1. amorphous In-Ga-Zn-O (In:Ga:Zn = 5:1:3), O atom (bonded to 4 In; 3.70 Å from the defect) at interstitial H (charge +1; as a hydroxyl; nearest metals Ga at 2.5 Å, In at 2.6 Å, In at 2.6 Å, In at 2.9 Å and In at 3.1 Å): LAK on r²SCAN geometries (remark: such values missed their lab check; a learned potential made the glass) quadrupole coupling C_Q of ¹⁷O 1.49 MHz
2. amorphous indium gallium oxide with an atomic In:Ga ratio of 1:2, O atom (bonded to 2 In and 1 Ga; to 1 In and 2 Ga without the defect; 3.20 Å from the defect) at an O vacancy holding one H (charge -1; as H on metal; the missing O was bonded to 3 Ga; nearest metals Ga at 1.6 Å, Ga at 2.1 Å, Ga at 2.9 Å, In at 3.1 Å and In at 3.4 Å): HSE06 on r²SCAN geometries (remark: such values missed their lab check; a learned potential made the glass; metals trap two of the electrons, and in HSE06 such forms are almost never as stable as charge +1; includes a lasting rearrangement of the glass; the sign means little, as η is near 1) quadrupole coupling C_Q of ¹⁷O -5.11 MHz
3. amorphous gallium zinc oxide with an atomic Ga:Zn ratio of 1:1, O atom (bonded to 1 Ga and 2 Zn; 3.38 Å from the defect) at interstitial H (charge -1; as H on metal; nearest metals Ga at 1.6 Å, Ga at 2.5 Å, Zn at 2.7 Å, Ga at 2.8 Å and Zn at 3.0 Å): r2SCAN meta-GGA (remark: such values missed their lab check; a learned potential made the glass; usually not the lowest form at this charge; includes a lasting rearrangement of the glass) quadrupole coupling C_Q of ¹⁷O 5.27 MHz, field-gradient asymmetry η 0.64
4. amorphous In-Ga-Zn-O (In:Ga:Zn = 3:2:1), O atom (bonded to 3 In and 1 Ga; 1.53 Å from the defect) at an O vacancy (charge +2; the missing O was bonded to 2 In, 1 Ga and 1 Zn; nearest metals Ga at 2.0 Å, In at 2.1 Å, Zn at 2.2 Å, In at 2.2 Å and In at 3.4 Å): LAK on r²SCAN geometries (remark: such values missed their lab check; a learned potential made the glass) quadrupole coupling C_Q of ¹⁷O -4.46 MHz
5. amorphous In-Ga-Zn-O (In:Ga:Zn = 1:1:4), O atom (bonded to 1 In, 2 Ga and 1 Zn; 3.49 Å from the defect) at interstitial H (charge -1; as a hydroxyl; nearest metals Ga at 2.5 Å, Zn at 2.6 Å, Zn at 2.6 Å, Zn at 2.9 Å and Ga at 2.9 Å): HSE06 on r²SCAN geometries (remark: such values missed their lab check; a learned potential made the glass; it may ionize in a larger cell; metals trap two of the electrons, and in HSE06 such forms are almost never as stable as charge +1) quadrupole coupling C_Q of ¹⁷O 2.87 MHz
6. amorphous indium gallium oxide with an atomic In:Ga ratio of 1:5, O atom (bonded to 4 Ga; 2.83 Å from the defect) at an O vacancy holding one H (charge -1; as H on metal; the missing O was bonded to 1 In and 2 Ga; nearest metals Ga at 1.4 Å, Ga at 1.6 Å, In at 2.4 Å, Ga at 2.8 Å and Ga at 3.4 Å): HSE06 on r²SCAN geometries (remark: such values missed their lab check; a learned potential made the glass; metals trap two of the electrons, and in HSE06 such forms are almost never as stable as charge +1) quadrupole coupling C_Q of ¹⁷O 2.24 MHz
7. amorphous In-Ga-Zn oxide (In:Ga:Zn = 1:4:1), O atom (bonded to 2 In and 2 Ga at 1.87 to 2.50 Å), defect-free, quenched sample 8: r²SCAN with semicore states (remark: such values missed their lab check; a learned potential made the glass) quadrupole coupling C_Q of ¹⁷O 4.00 MHz
8. amorphous Ga2O3 (a-Ga2O3), O atom (bonded to 2 Ga; 3.75 Å from the defect) at an O vacancy (charge 0; the missing O was bonded to 3 Ga; nearest metals Ga at 1.4 Å, Ga at 1.7 Å, Ga at 2.3 Å, Ga at 3.3 Å and Ga at 3.4 Å): HSE06 on r²SCAN geometries (remark: such values missed their lab check; a learned potential made the glass; includes a lasting rearrangement of the glass) quadrupole coupling C_Q of ¹⁷O 5.96 MHz